Computed values

(110) epsilon-Al8Fe5 surface by r2SCAN (remark: on (110), N next to Al, H to Fe) -> r2SCAN activation energy for dissociation of adsorbed NH3 1.15 eV, energy barrier for dissociating gaseous NH3 on the surface (r²SCAN) 0.40 eV, DFT-r2SCAN energy of side-by-side NH3 dissociation products -1.23 eV, DFT-r2SCAN transition-state energy for bond cleavage in NH3 0.397 eV
Ba2Zn3Si (Fmmm), (111) surface by r2SCAN (remark: on (111), nearest to Ba and Si) -> r2SCAN activation energy for dissociation of adsorbed NH3 0.90 eV, energy barrier for dissociating gaseous NH3 on the surface (r²SCAN) 0.31 eV, DFT-r2SCAN transition-state energy for bond cleavage in NH3 0.307 eV
(111) CrB-type niobium monoboride surface by r2SCAN (remark: on (111), next to Nb) -> r2SCAN activation energy for dissociation of adsorbed NH3 0.92 eV, DFT-r2SCAN transition-state energy for bond cleavage in NH3 -0.307 eV
(110) Al8Mn4U surface (I4/mmm, no. 139) by r2SCAN (remark: on (110), next to Al) -> r2SCAN activation energy for dissociation of adsorbed NH3 1.01 eV, energy barrier for dissociating gaseous NH3 on the surface (r²SCAN) 0.24 eV, DFT-r2SCAN energy of side-by-side NH3 dissociation products -1.36 eV, DFT-r2SCAN transition-state energy for bond cleavage in NH3 0.237 eV
(100) ZrHf3C4 surface (Pm-3m, no. 221) by r2SCAN (remark: on the HfC side of (100), N next to Hf, H to C and Hf) -> r2SCAN activation energy for dissociation of adsorbed NH3 0.87 eV, energy barrier for dissociating gaseous NH3 on the surface (r²SCAN) 0.00 eV, DFT-r2SCAN transition-state energy for bond cleavage in NH3 0.001 eV
(110) Heusler TiCo2Ge surface by r2SCAN (remark: on (110), next to Ti) -> r2SCAN activation energy for dissociation of adsorbed NH3 0.81 eV, DFT-r2SCAN transition-state energy for bond cleavage in NH3 -0.397 eV
(001) Au3La4Ge surface (Pmm2, no. 25) by r2SCAN (remark: on the first side of (001), N next to La, H to Au and La) -> r2SCAN activation energy for dissociation of adsorbed NH3 0.67 eV, DFT-r2SCAN energy of side-by-side NH3 dissociation products -1.34 eV, DFT-r2SCAN transition-state energy for bond cleavage in NH3 -0.067 eV
LaAu2 (P6/mmm), (10-11) surface by r2SCAN (remark: on (10−11), N next to La, H to Au and La) -> r2SCAN activation energy for dissociation of adsorbed NH3 1.04 eV, energy barrier for dissociating gaseous NH3 on the surface (r²SCAN) 0.16 eV, DFT-r2SCAN energy of side-by-side NH3 dissociation products -1.09 eV, DFT-r2SCAN transition-state energy for bond cleavage in NH3 0.157 eV
Eu3HgO (Pm-3m), (100) surface by r2SCAN (remark: on the Eu2O side of (100), N next to Eu, H to O) -> r2SCAN activation energy for dissociation of adsorbed NH3 0.80 eV, energy barrier for dissociating gaseous NH3 on the surface (r²SCAN) 0.24 eV, DFT-r2SCAN energy of side-by-side NH3 dissociation products 0.18 eV, DFT-r2SCAN transition-state energy for bond cleavage in NH3 0.244 eV
Pb2CdO2Br2 (C2/m), (010) surface by r2SCAN (remark: on (010), N next to Cd, H to O) -> r2SCAN activation energy for dissociation of adsorbed NH3 0.73 eV, DFT-r2SCAN transition-state energy for bond cleavage in NH3 0 eV, DFT-r2SCAN energy of side-by-side NH3 dissociation products -0.04 eV
(10-1) ZrHf2C2 surface (C2/m, no. 12) by r2SCAN (remark: on (10−1), N next to Hf, H to C and Hf) -> r2SCAN activation energy for dissociation of adsorbed NH3 0.73 eV, DFT-r2SCAN transition-state energy for bond cleavage in NH3 -0.386 eV
CoP (Pnma), (011) surface by r2SCAN (remark: on (011), nearest to P) -> r2SCAN activation energy for dissociation of adsorbed NH3 1.58 eV, energy barrier for dissociating gaseous NH3 on the surface (r²SCAN) 0.98 eV, DFT-r2SCAN energy of side-by-side NH3 dissociation products -0.29 eV, DFT-r2SCAN transition-state energy for bond cleavage in NH3 0.984 eV
(110) Co7Hf4Ge6 surface (Im-3m, no. 229) by r2SCAN (remark: on the Hf2CoGe2 side of (110), N next to Hf, H to Co and Hf) -> r2SCAN activation energy for dissociation of adsorbed NH3 0.67 eV, DFT-r2SCAN transition-state energy for bond cleavage in NH3 -0.573 eV, DFT-r2SCAN energy of side-by-side NH3 dissociation products -1.97 eV
(201) Sc4Sb3Se surface (Cmmm, no. 65) by r2SCAN (remark: on (201), N next to Sc, H to Sb and Sc) -> r2SCAN activation energy for dissociation of adsorbed NH3 1.87 eV, energy barrier for dissociating gaseous NH3 on the surface (r²SCAN) 0.82 eV, DFT-r2SCAN transition-state energy for bond cleavage in NH3 0.821 eV
(001) AlInZr surface (I4_1/amd, no. 141) by r2SCAN (remark: on (001), N next to Zr, H to In and Zr) -> r2SCAN activation energy for dissociation of adsorbed NH3 1.67 eV, energy barrier for dissociating gaseous NH3 on the surface (r²SCAN) 0.64 eV, DFT-r2SCAN transition-state energy for bond cleavage in NH3 0.645 eV
CuAu-ordered InAlAs2 (P-4m2), (112) surface by r2SCAN (remark: on (112), N next to Al, H to As) -> r2SCAN activation energy for dissociation of adsorbed NH3 1.12 eV, DFT-r2SCAN energy of side-by-side NH3 dissociation products -0.73 eV, DFT-r2SCAN transition-state energy for bond cleavage in NH3 -0.405 eV
(001) stannite CdCu2GeTe4 surface by r2SCAN (remark: on (001), next to Cu) -> r2SCAN activation energy for dissociation of adsorbed NH3 2.26 eV, energy barrier for dissociating gaseous NH3 on the surface (r²SCAN) 1.67 eV, DFT-r2SCAN energy of side-by-side NH3 dissociation products 1.62 eV, DFT-r2SCAN transition-state energy for bond cleavage in NH3 1.665 eV
(100) SrBaAs3 surface (Pnna, no. 52) by r2SCAN (remark: on the first side of (100), N next to Sr, H to As and Sr) -> r2SCAN activation energy for dissociation of adsorbed NH3 1.13 eV, energy barrier for dissociating gaseous NH3 on the surface (r²SCAN) 0.51 eV, DFT-r2SCAN transition-state energy for bond cleavage in NH3 0.509 eV
Sc4As3S (Cmmm), (010) surface by r2SCAN (remark: on the Sc2AsS side of (010), N next to Sc, H to As) -> r2SCAN activation energy for dissociation of adsorbed NH3 1.61 eV, energy barrier for dissociating gaseous NH3 on the surface (r²SCAN) 0.64 eV, DFT-r2SCAN transition-state energy for bond cleavage in NH3 0.641 eV
(001) CoLa2Sb4 surface (P-4m2, no. 115) by r2SCAN (remark: on the La side of (001), nearest to La and Sb) -> r2SCAN activation energy for dissociation of adsorbed NH3 1.16 eV, energy barrier for dissociating gaseous NH3 on the surface (r²SCAN) 0.50 eV, DFT-r2SCAN energy of side-by-side NH3 dissociation products -0.23 eV, DFT-r2SCAN transition-state energy for bond cleavage in NH3 0.504 eV
(100) HgGd3C surface (Pm-3m, no. 221) by r2SCAN (remark: on the Gd2C side of (100), N next to Gd, H to C and Gd) -> r2SCAN activation energy for dissociation of adsorbed NH3 0.57 eV, DFT-r2SCAN transition-state energy for bond cleavage in NH3 -0.113 eV
Zr5InPb3 (P63/mcm), (10-10) surface by r2SCAN (remark: on (10−10), next to Zr) -> r2SCAN activation energy for dissociation of adsorbed NH3 0.76 eV, DFT-r2SCAN transition-state energy for bond cleavage in NH3 -0.255 eV
(001) Ga4LaCa2 surface (Immm, no. 71) by r2SCAN (remark: on (001), N next to Ca, H to Ca and Ga) -> r2SCAN activation energy for dissociation of adsorbed NH3 0.91 eV, energy barrier for dissociating gaseous NH3 on the surface (r²SCAN) 0.17 eV, DFT-r2SCAN transition-state energy for bond cleavage in NH3 0.169 eV
(110) AlTa3 surface (Cmcm, no. 63) by r2SCAN (remark: on (110), next to Ta) -> r2SCAN activation energy for dissociation of adsorbed NH3 0.88 eV, DFT-r2SCAN transition-state energy for bond cleavage in NH3 -0.529 eV
(110) Pb4Li15 surface (I-43d, no. 220) by r2SCAN (remark: on the second side of (110), N next to Li, H to Li and Pb) -> r2SCAN activation energy for dissociation of adsorbed NH3 0.91 eV, energy barrier for dissociating gaseous NH3 on the surface (r²SCAN) 0.11 eV, DFT-r2SCAN energy of side-by-side NH3 dissociation products -0.90 eV, DFT-r2SCAN transition-state energy for bond cleavage in NH3 0.109 eV
(110) Bi2AlGa surface (I-42d, no. 122) by r2SCAN (remark: on (110), N next to Al, H to Bi) -> r2SCAN activation energy for dissociation of adsorbed NH3 1.39 eV, energy barrier for dissociating gaseous NH3 on the surface (r²SCAN) 0.11 eV, DFT-r2SCAN energy of side-by-side NH3 dissociation products -0.32 eV, DFT-r2SCAN transition-state energy for bond cleavage in NH3 0.107 eV
SrGaGe (P63/mmc), (10-14) surface by r2SCAN (remark: on (10−14), N next to Sr, H to Ge and Sr) -> r2SCAN activation energy for dissociation of adsorbed NH3 1.05 eV, energy barrier for dissociating gaseous NH3 on the surface (r²SCAN) 0.25 eV, DFT-r2SCAN transition-state energy for bond cleavage in NH3 0.253 eV
(100) Ga3Co2Ho surface (Cmcm, no. 63) by r2SCAN (remark: on the HoGa side of (100), N next to Ho, H to Ga and Ho) -> r2SCAN activation energy for dissociation of adsorbed NH3 0.73 eV, DFT-r2SCAN transition-state energy for bond cleavage in NH3 -0.379 eV, DFT-r2SCAN energy of side-by-side NH3 dissociation products -1.96 eV
TiNb2C2 (Fddd), (013) surface by r2SCAN (remark: on (013), next to Nb) -> r2SCAN activation energy for dissociation of adsorbed NH3 0.66 eV, DFT-r2SCAN transition-state energy for bond cleavage in NH3 -0.368 eV
(110) Ga3MnMg2 surface (Cmcm, no. 63) by r2SCAN (remark: on (110), N next to Mg, H to Mn) -> r2SCAN activation energy for dissociation of adsorbed NH3 1.52 eV, energy barrier for dissociating gaseous NH3 on the surface (r²SCAN) 0.63 eV, DFT-r2SCAN transition-state energy for bond cleavage in NH3 0.631 eV
(10-1) Zn2Eu2As3 surface (C2/m, no. 12) by r2SCAN (remark: on (10−1), N next to Eu, H to As and Eu) -> r2SCAN activation energy for dissociation of adsorbed NH3 1.25 eV, energy barrier for dissociating gaseous NH3 on the surface (r²SCAN) 0.42 eV, DFT-r2SCAN transition-state energy for bond cleavage in NH3 0.42 eV
(02-21) Ni6HfSi4 surface (R-3m, no. 166) by r2SCAN (remark: on (02−21), N next to Hf, H to Hf and Ni) -> r2SCAN activation energy for dissociation of adsorbed NH3 0.83 eV, DFT-r2SCAN transition-state energy for bond cleavage in NH3 -0.667 eV, DFT-r2SCAN energy of side-by-side NH3 dissociation products -1.44 eV